Calculated properties

Within r2SCAN, a neutral C interstitial in Ag5Al4 in I4/mmm (27-atom cell) is found to have a near-Fermi-level density of states (DOS, window half-width ≈ 0.4 eV) of 0.308 states/eV per atom.

Within vdW-DF2, an Ir-for-Co substitution (IrCo) in CoPt3 in I4/mmm (1 in every 8 substituted) is found to have a near-Fermi-level density of states (DOS, window half-width ≈ 0.4 eV) of 1.328 states/eV per atom, a DOS spin polarization near EF of -19.39 %, a net spin magnetization integrated over the cell of 18.68 μ_B and a largest local spin magnetic moment μ_spin of 1.811 μ_B.

A neutral Zr vacancy (VZr) in HfZrCS in R3m (supercell size: 28 atoms, reference: pure elements) was studied in SevenNet-l3i5 (machine-learned potential), where its formation enthalpy equals 3.75 eV.

A C-for-P substitution (CP) in NiAs-type AlP in P6_3/mmc (1 in every 18 substituted) was studied in HSE06, where its near-Fermi-level density of states (DOS, window half-width ≈ 0.4 eV) equals 0.181 states/eV per atom.

Within r2SCAN, a neutral P-on-Ga antisite in In3GaP3Sb in Amm2 (32-atom cell) (remark: doubtful) is found to have a net spin magnetization integrated over the cell of 0.111 μ_B and a largest local spin magnetic moment μ_spin of 0.022 μ_B.

Within r2SCAN, CaRuPb2O6 in P2_1/c is found to have a near-Fermi-level density of states (DOS, window half-width ≈ 0.4 eV) of 0.216 states/eV per atom, a DOS spin polarization near EF of 69.69 % and a largest local spin magnetic moment μ_spin of 1.585 μ_B.

Within rVV10, CrSeI in Pmmn is found to have a GH of 19.95 GPa, a Hill-averaged Young's modulus of 48.96 GPa, a largest local spin magnetic moment μ_spin of 2.949 μ_B and a Poisson's ratio (Hill) of 0.227.

A Ga-for-In substitution (GaIn) in MgPd3In3 in R-3m (1 in every 12 substituted) was studied in r²SCAN+SOC (remark: doubtful: it includes the strain energy of another functional's geometry), where its substitution energy E_sub equals 0.12 eV.

Within LDA, the MoIr2Al (1 1 0) surface in P4/mmm (8.0 Å thick) is found to have a calculated Eg of 0.00 eV.

Within MACE-MPA-0 (machine-learned potential), Eu2Rh2Al8SiGe3 in I4mm is found to have a volume per atom of 18.6 Å^3/atom.

Within PBEsol, MgYAu2 in P4/mmm is found to have a GH of 32.88 GPa, a Hill-averaged Young's modulus of 87.84 GPa, an elastic constant C11 of 115.2 GPa, an elastic constant C12 of 65.34 GPa, an elastic constant C13 of 79.31 GPa and an elastic constant C33 of 131.3 GPa.

Within r2SCAN, the Cs2LaAgI6 (10-10) surface in P-3m1 (21.7 Å thick) is found to have a conduction band minimum below the vacuum level of 2.39 eV.

BaVNiAs2 in I-4m2 was studied in BEEF-vdW, where its near-Fermi-level density of states (DOS, window half-width ≈ 0.4 eV) equals 0.557 states/eV per atom, its DOS spin polarization near EF equals 43.30 % and its largest local spin magnetic moment μ_spin equals 1.230 μ_B.

W2Ru5Cu in Amm2 was studied in WC, where its near-Fermi-level density of states (DOS, window half-width ≈ 0.4 eV) equals 0.771 states/eV per atom.

Within r²SCAN+rVV10, a neutral In-on-Rh antisite in Rh2NiInB in P4/mmm (30-atom cell, from the pure elements) is found to have a formation enthalpy of 3.06 eV.

Within HSE06, the ordered AlAs0.5Sb0.5 (0 1 0) surface in Pmc2_1 (7.2 Å thick) is found to have a calculated Eg of 1.30 eV.

The (100) surface of Pb5Se2Te3 in I4/mmm (8.9 Å film) was studied in r2SCAN, where its average distance from each atom to its closest neighbor equals 2.983 Å, its geometric slab thickness excluding atomic radii equals 7.586 Å and its shortest interatomic distance equals 2.884 Å.

Within MACE-MPA-0 (machine-learned potential), Zr3Cu4Al2 in C2/m is found to have a volume per atom of 16.4 Å^3/atom.

Within HSE06, HfZrCN in I-4m2 is found to have a calculated Eg of 0.00 eV.

ZrNbAlC in P-3m1 was studied in PBEsol (remark: without LO-TO splitting), where its maximum zone-center phonon frequency (no LO-TO splitting) equals 627 cm^-1.

Within PBEsol, a neutral P antisite on the Zn site (PZn) in Ca2AgZn2P3 in P6_3/mmc (calculated in a cell of 48 atoms) (remark: doubtful) is found to have a net spin magnetization integrated over the cell of 0.375 μ_B and a largest local spin magnetic moment μ_spin of 0.083 μ_B.

Within HSE06, the Y3Co2Sn3 (0 1 0) surface in C2/m (8.6 Å thick) is found to have a near-Fermi-level density of states (DOS, window half-width ≈ 0.2 eV) of 0.493 states/eV per atom.

Ti3InS6 in P-3m1 was studied in r²SCAN+rVV10, where its near-Fermi-level density of states (DOS, window half-width ≈ 0.4 eV) equals 0.371 states/eV per atom.

The (100) surface of La2NiAl4Ge2 in I4/mmm (8.5 Å film) was studied in HSE06, where its near-Fermi-level density of states (DOS, window half-width ≈ 0.2 eV) equals 0.393 states/eV per atom.